Relaxed structures from a DFT study of the aqueous cleavage of the In-As bond of InCl2(H2O)-AsH2 (a cluster model of InAs) by OH⁻; 3 further explicit waters, hydrolysis

They can include metastable forms and fragments. Learned potentials proposed many of the starting structures.

An intermediate (1 As, 2 Cl, 11 H, 1 In and 5 O atoms, charge -1, singlet), relaxed in B3LYP-D4 in a continuum of water:
20
pbc="F F F"
O -0.443 1.776 -1.556
In -1.384 0.196 -0.494
Cl -2.732 -0.652 -2.432
Cl -3.116 1.695 0.604
As 0.503 1.03 1.7
O 0.453 -1.069 -1.205
O -1.756 -1.462 0.781
O 0.603 -2.578 1.068
O 2.079 1.072 -1.675
H 1.943 0.556 1.711
H -0.626 2.607 -1.091
H 0.198 0.697 3.147
H 0.802 2.5 1.921
H 0.717 -1.658 -0.456
H 0.521 -3.533 0.934
H -2.161 -1.134 1.598
H -0.34 -2.222 1.067
H 1.203 -0.444 -1.367
H 1.151 1.466 -1.664
H 2.385 1.156 -2.59
